DFT results

Crystal; Space group; System; Functional; Remark; Lattice thermal conductivity (LTC) with 1 × 10^17 defects/cm^3 at T = 300 K [W/(m·K)]; κ_ph (T = 300 K, n_def = 1 × 10¹⁸ cm⁻³) [W/(m·K)]; Phonon thermal conductivity at 300 K and a defect density of 1 × 10¹⁹ cm⁻³ [W/(m·K)]; Lattice thermal conductivity κ_L (300 K, 1e20 defects/cm³) [W/(m·K)]
3C-SiC; F-43m; Mo on C's site, charge +2, Mo relaxed off the site, no free-carrier scattering; HSE06 (partly with r2SCAN force constants) + T-matrix and Boltzmann transport; "the same calculation in r2SCAN missed its lab check on dopants that give free carriers; the defect's scattering is probably a little low; may not be converged in the phonon mesh; from a small supercell, whose images affect the defect strongly"; 536; 499; 359; 159